Simulation summary

[r2SCAN+rVV10 with HSE06 band edges] 2H-MoTe2 (P63/mmc), Cu on Mo's site, in the growth that favours it most, with chemical potentials relative to the elements of -0.14 eV for Cu and -0.92 eV for Mo (remark: the defect may not keep this charge in a larger cell; not checked against measurements): formation energy (charge -3, Fermi level at VBM) = 5.52 eV, formation energy (charge -4, Fermi level at VBM) = 6.92 eV
[rev-vdW-DF2] the reaction HCOOH* → HCOO* + H* on Ir(100) (remark: not checked against measurements): ΔEr (each adsorbed species calculated separately) = -0.80 eV
[r2SCAN molecular dynamics] α-quartz SiO2(10-10) with 7.6 vicinal silanols per nm², recoil ejection of Si(OH) from the surface, single trajectory, 26.13 eV kick to the whole Si(OH) group along the outward normal (3 Si-O surface bonds, Si 1.35 Å below the topmost atom), 1.31 nm² cell at 0 K, fragment taken as the kicked atoms with the ligands they carried, less any lost on the way: greatest force pulling the departing fragment back = 10.73 eV/Å, rise of the departing fragment at the greatest force = 1.03 Å
[TASK] interstitial-type H defect near the boundary of non-crystalline HfO₂ on non-crystalline In₂O₃, z = 3.4 Å into a-HfO₂ (z = 0 at interface 1), nearest bonded atoms 1 O at q = +1 and 2 Hf at q = -1 (remark: one site in one model; shallow levels aren't counted; its depth differs with its charge): lowest-formation-energy charge state across the whole amorphous In₂O₃ band gap = 1 e
[HSE06 on r2SCAN geometries] amorphous Ga2O3, O atom (bonded to 3 Ga at 1.80 to 1.96 Å), defect-free, quenched sample 6 (remark: such values missed their lab check; a learned potential made the glass): ¹⁷O C_Q = 5.00 MHz
[r2SCAN] amorphous 5:1:6 indium-gallium-zinc oxide, O atom (bonded to 1 In and 3 Zn at 1.99 to 2.17 Å), pristine, quenched model 6 (remark: such values missed their lab check; a learned potential made the glass): ¹⁷O C_Q = -5.11 MHz, electric field gradient asymmetry parameter = 0.39
[r2SCAN] amorphous In₂O₃, O atom (bonded to 3 In; to 4 In without the defect; 3.35 Å from the defect) at an O vacancy holding one H (charge +1; as H on metal; the missing O was bonded to 4 In; nearest metals In at 2.3 Å, In at 2.4 Å, In at 2.5 Å, In at 2.6 Å and In at 3.5 Å) (remark: not checked against measurements; a learned potential made the glass; without the cell's charged background, about 0.2 eV higher per unit of positive charge; with the core hole its sign may differ): O 1s binding energy shift in the initial-state approximation, relative to the O mean in the pristine film = 0.17 eV, ΔEB(O 1s, initial state) with respect to the same site in the defect-free cell = 0.21 eV
[r2SCAN+rVV10//rev-vdW-DF2] surface reaction WO₂Cl₂(a) → WOCl₂(a) + O(a) on the Si termination of tetragonal WSi₂(112) in the presence of 12.1 preadsorbed O atoms per nm², surface cell area 1.24 nm² (remark: the same calculation in rev-vdW-DF2 missed its lab check on clean surfaces' barriers; the barrier may be far too high, as the path may not begin at the reactant's lowest pose; the surface itself rearranges; the layer rearranges into a higher form than its reference, and a lower one may exist; may include a further rebuilding of the surface; only an estimate, as no saddle converged): Ea,app (from the gas-phase reactant) = -1.68 eV, ΔΔE_TS (covered − clean, each vs. gas phase) = 0.48 eV
[HSE06 on r2SCAN geometries] heavily oxygen-doped GaAlAs₂ (P-4m2) with 6.25% arsenic-site substitution (1.4×10²¹ cm⁻³), ordered alloy, periodic array of neutral dopants, at the undoped r2SCAN lattice, site symmetry mm2, no spin-orbit coupling (remark: not checked against measurements; another form is close in energy, and other methods may prefer it): magnetic moment per dopant atom = 1 Bohr magnetons, O local moment = 0.04 Bohr magnetons, spin moment on the atoms adjacent to O = 0.25 Bohr magnetons
[HSE06] interstitial H near the interface of SiO2 on relaxed Si0.25Ge0.75(001), depth 8.6 Å in Si₀.₂₅Ge₀.₇₅ from interface 1, 1 Ge + 1 Si neighbours for q = +1, 1 Si for q = -1 (remark: one site in one model; this method missed its lab check): isotropic 73Ge hyperfine parameter at the most spin-polarized atom in charge state 0 = -94.8 MHz
[HSE06 ΔSCF on r2SCAN geometries] GaN, Ge_Ga–Mg_Ga complex, charge 0, atom: Ge with 4 N at 1.84 to 1.90 Å, part of the defect (remark: such values missed their lab check): Ge 2p core-level binding energy shift relative to substitutional Ge on the Ga site in charge state +1 = -0.50 eV
[r2SCAN+rVV10] bare bixbyite Y2O3(111), surface Y atom (bonded to 5 O, and to O of the adsorbate; 0.8 Å below the adsorbate-free surface's top heavy atom; one of 2 alike) beside reacted EtOH (split into C2H5O (on Y) and H (on O)), coverage 0.52 per nm² (remark: other products may be lower): shortest Y–O bond length = 2.17 Å, largest bonded Y–O distance = 2.45 Å, Y–O bond length to the adsorbate = 2.40 Å
[PBEsol on HSE06 geometries] monoclinic HfO₂ (P2₁/c), La_Hf–Nb_Hf complex, charge -1, spin 1/2, about C1 symmetry, nucleus: Hf with 7 O at 2.04 to 2.25 Å, 3.51 Å from the atom with the most spin (remark: hardly checked against measurements for such a metal; the isotropic part lacks core polarization): A_iso(¹⁷⁷Hf) = 6.17 MHz, ¹⁷⁷Hf anisotropic hyperfine parameter b (A∥ = a + 2b) = 0.23 MHz
[LAK on r2SCAN geometries] amorphous InGaZnO4 (cooled at 270 K/ps), Ga atom (neighbours O at 1.83, 1.84, 1.84 and 1.88 Å; nearest metal Ga at 2.77 Å; 2.72 Å from the defect) at an O vacancy holding one H (charge 0; as H on metal; the missing O was bonded to 2 In and 2 Zn; nearest metals Zn at 1.7 Å, Zn at 1.8 Å, Ga at 2.7 Å, In at 2.7 Å and Ga at 3.3 Å) (remark: not checked against measurements; a learned potential made the glass; it may ionize in a larger cell; the isotropic part lacks core polarization; this form is never the stable one in HSE06): isotropic hyperfine coupling a_iso of gallium-69 = 98.0 MHz, ⁶⁹Ga principal hyperfine coupling (smallest in magnitude) = 94.0 MHz, intermediate-magnitude principal component of the gallium-69 hyperfine interaction = 94.0 MHz, ⁶⁹Ga hyperfine tensor eigenvalue of greatest magnitude = 107 MHz
[HSE06] alpha-Al₂O₃ (R3̄c), Y_Al–Zr_Al complex, charge -1, spin 1, about C1 symmetry, nucleus: O with 2 Al at 1.73 to 1.81 Å, 1 Y at 2.10 Å and 1 Zr at 2.14 Å, 2.14 Å from the atom with the most spin: ¹⁷O A_iso = 3.25 MHz, anisotropic ¹⁷O hyperfine coupling constant b (A∥ = a + 2b) = 1.53 MHz, oxygen-17 quadrupole coupling constant (QCC) = -2.55 MHz, asymmetry parameter η = 0.84, atomic spin population (Voronoi partitioning) = 0.082 electrons, spin-up minus spin-down s occupation in the atom's PAW sphere = -0.001 electrons
[optB88-vdW//rev-vdW-DF2] Co(Me-amd)2 adsorbed on Co/Si-terminated CoSi(100) precovered with 10.2 H per nm², 1.56 nm² cell, Me-amd: N,N'-dimethylacetamidinate (remark: the same calculation in rev-vdW-DF2 missed its lab check on clean surfaces): adsorption energy ΔE_ads (exothermic negative) = -3.27 eV, adsorption energy relative to that on the clean surface (positive = destabilized) = 1.62 eV
[binary-encounter-Bethe (BEB) theory on G0W0 levels//ωB97X-D3(BJ)] gaseous Ga(hfac), name: (hexafluoroacetylacetonato)gallium (remark: this method missed its lab check): maximum total electron-impact ionization cross section = 21.0 Å²
[ωB97M-V/C-PCM//B3LYP-D4] Si-N bond cleavage in SiF₃-N(SiH₃)₂ (silicon nitride cluster model) by H₂O₂ in water, O-O bond of H₂O₂ retained, microsolvated by 3 extra waters, 1 mol/L etchant, associative route (remark: this method missed its lab check; the change with temperature is unreliable; ωB97M-V's Si-N barriers are far below those from measured etch rates): log10 of the Eyring rate constant per bond (s⁻¹) at 80 °C and 1 M etchant = 1.3
[r2SCAN+rVV10//rev-vdW-DF2] the reaction SiH2Br2* → SiHBr2* + H* on Mo/Si-terminated tetragonal MoSi2(110) (remark: the same calculation in rev-vdW-DF2 missed its lab check; it probably has a faster way to split; no saddle was found on the path): E_max(proposed path) − E(adsorbed reactant) = 0.00 eV, apparent activation energy along the proposed path, relative to the reactant in the gas phase = -2.05 eV
[PBE0-D3(BJ)//ωB97X-D3(BJ)] gas-phase dissociation ScEt2(OH) → ScEt2 + OH (remark: not checked against measurements): bond dissociation energy (BDE) at 0 K = 5.49 eV
[harmonic transition-state theory on r2SCAN+rVV10//rev-vdW-DF2] Al(N(CH₃)₂)2I* ⟶ Al(N(CH₃)₂)2* + I* over Al/Cu-terminated η2-CuAl(001) (cell axes b < c < a) (remark: the same calculation in rev-vdW-DF2 missed its lab check on barriers): log10 of the rate constant of the forward reaction in s⁻¹ at 200 °C = 6.3, log10 of the rate constant of the forward reaction in s⁻¹ at 300 °C = 7.5, log10 of the rate constant of the forward reaction in s⁻¹ at 400 °C = 8.3, log10 kb (s⁻¹ per site, unit coverages) at 300 °C = 6.4, log10 of the fraction of gas-phase collisions with the surface that lead to reaction at 300 °C = 0.0
[r2SCAN] amorphous indium zinc oxide with an atomic In:Zn ratio of 2:1, O atom (bonded to 2 In and 2 Zn at 1.89 to 2.48 Å), pristine, quenched model 3 (remark: such values missed their lab check; a learned potential made the glass): ¹⁷O C_Q = 1.78 MHz, electric field gradient asymmetry parameter = 0.64
[r2SCAN+rVV10 on rev-vdW-DF2 geometries] pristine (110) facet of Cu, ordered monolayer of the carboxylic acid C11H5F17O2 (R-COOH → RCOO* + ½ H2, R = 1H,1H,2H,2H-perfluorodecyl), grafting density 2.79 molecules/nm², 1 per simulation cell (remark: this kind of calculation missed its lab check; such changes were mostly too negative; a thicker slab binds a little more weakly): overlayer-induced change in work function ΔW = 0.87 eV
[HSE06] baddeleyite (ZrO₂), S_O defect, charge +1, spin 1/2, on the O site with 3 Zr at a mean 2.09 Å, about C1 symmetry, nucleus: O with 4 Zr at 2.14 to 2.33 Å, 2.95 Å from the atom with the most spin (remark: this charge is never the stable one): local p-channel spin population (PAW-sphere projection) = 0.010 electrons
[r2SCAN+rVV10//rev-vdW-DF2] CHCOH adsorbed on Rh(100) (remark: the same calculation in rev-vdW-DF2 missed its lab check on binding energies): harmonic ΔG_ads at 200 °C, 10 Pa = -2.98 eV, harmonic ΔG_ads at 300 °C, 10 Pa = -2.70 eV, harmonic ΔG_ads at 400 °C, 10 Pa = -2.42 eV
[r2SCAN] W₂C (P3̄1m), Li solute, chemical potentials bounded by the elemental phases or spontaneous vacancy formation, competing compounds not considered (remark: not checked against measurements): Q_int (equilibrium, W-rich, from the most stable site) = 4.77 eV, Q_int (equilibrium, C-rich, from the most stable site) = 4.81 eV
[rev-vdW-DF2 on r2SCAN+rVV10 geometries] free-standing graphene with a divacancy and a single Si atom (remark: r2SCAN+rVV10 missed the one such barrier measured; partly strain, at r2SCAN+rVV10's lattice constant): penetration TS energy referenced to an adatom on the defect-free sheet = -1.87 eV
[HSE06-D3//r2SCAN+rVV10] SiH₂I₂ on 1 ML H-capped Si(110) (one H atop each top Si), adsorbed without dissociation, 0.80/nm² (remark: not checked against measurements): adsorbate binding energy Eb (more negative = stronger binding) = -0.55 eV
[transition-state theory with Eckart tunneling on ωB97M-V//ωB97X-D3(BJ)] gas-phase silyl group transfer between Ti(CH₃)Cl₃ and Si₂Cl₆ producing Ti(SiCl₃)(CH₃)Cl₂ and SiCl₄ (remark: not checked against measurements): log10 of the per-collision reaction probability at 100 °C in the high-pressure limit = -35.7, log10 of the per-collision reaction probability at 200 °C in the high-pressure limit = -29.5, log10 of the per-collision reaction probability at 300 °C in the high-pressure limit = -25.5, log10 of the per-collision reaction probability at 400 °C in the high-pressure limit = -22.6
[PBEsol on r2SCAN geometries] TiN(111)/o-Hf₀.₅Zr₀.₅O₂/TiN(111) heterostructure with extra O at an areal density of 5.6 nm⁻², interstitial N (1.4 Å outside the electrode's outer plane that the polarization points away from; nearest its centre are N at 0.0 Å, Ti at 2.0 Å and Ti at 2.1 Å) in a stack (remark: atoms' shifts narrowly missed their lab check; one small model of the interface; the oxide has a head-to-head domain wall; includes a wider rearrangement of the stack; atoms move off their sites): defect-induced initial-state Ti 2p core-level shift for one atom 2.0 Å from the defect center = 0.09 eV, defect-induced initial-state Ti 2p core-level shift for one atom 2.1 Å from the defect center = 0.00 eV, defect-induced initial-state Zr 3d core-level shift for one atom 2.2 Å from the defect center = -0.46 eV, defect-induced initial-state Ti 2p core-level shift for one atom 2.3 Å from the defect center = -0.37 eV, defect-induced initial-state Zr 3d core-level shift for one atom 2.4 Å from the defect center = -0.58 eV, defect-induced initial-state O 1s core-level shift for one atom 2.5 Å from the defect center = -1.50 eV
[r2SCAN] amorphous In-Ga-Zn oxide (In:Ga:Zn = 1:2:1), O atom (bonded to 3 Ga; 2.85 Å from the defect) at interstitial H (charge +1; as a hydroxyl; nearest metals Ga at 2.3 Å, Ga at 2.4 Å, In at 2.8 Å, Ga at 2.9 Å and In at 3.0 Å) (remark: not checked against measurements; a learned potential made the glass; includes a lasting rearrangement of the glass; without the cell's charged background, about 0.2 eV higher per unit of positive charge; with the core hole its sign may differ): O 1s binding energy shift in the initial-state approximation, relative to the O mean in the pristine film = 0.14 eV, ΔEB(O 1s, initial state) with respect to the same site in the defect-free cell = 0.19 eV
[HSE06] N vacancy close to the Si₃N₄/GaN interface for the two polar orientations of GaN, 6.0 Å inside GaN from its N-polar (0001̄) interface with Si₃N₄ (interface 2), bonded to 4 Ga (remark: one site in one model; this method missed its lab check): ε_vert(0→-1) − E_VBM(GaN) = 3.78 eV, lattice relaxation energy following the vertical 0 → -1 transition = 0.74 eV, ε_vert(-1→0) − E_VBM(GaN) = 2.28 eV, lattice relaxation energy following the vertical -1 → 0 transition = 0.76 eV, offset ΔQ of the potential energy minima in the configuration coordinate diagram, 0/-1 = 3.0 amu^½ Å